Compound	Symmetry	Case	Functional	Result
Nb2VNi	Ama2	-	DFT-PBEsol	compression modulus 201 GPa
Y3Sn7	Cmmm	neutral Sn vacancy (site 1 of 4), 30-atom cell, Y-rich	PET-OMAD-S (machine-learned potential)	defect formation energy -0.20 eV
K3Ba6Bi2SbO3	C2/m	-	hybrid DFT (HSE06)	D_calc 5.432 g/cm^3; mean nearest-neighbor separation 2.902 angstrom; unit cell dimension a 13.10 angstrom; lattice constant b 7.656 angstrom; cell parameter along the c axis 9.321 angstrom; ∠(a, c) of the conventional cell 91.03 deg
ordered Sn0.375Ge0.625	No. 25	V_Ge^{0} (site 1 of 3), 32-atom cell	DFT-PBEsol	density of states N(E) averaged over approximately E_F ± 0.4 eV 0.270 states/eV per atom